First-principles data

Compound; Symmetry; Case; Theory; Result
CuGaW2O8; P2, monoclinic; ε_[001] = -2.4%, uniaxial; r2SCAN; "longest Cu bond length in the first coordination shell 2.253 angstrom; mean transverse strain ε_trans 0.870 %"
TiMoSe2Te2; P-6m2, hexagonal; (0001)-plane biaxial strain: +1.6%; LDA; DOS within ~0.2 eV of E_F 0.434 states/eV per atom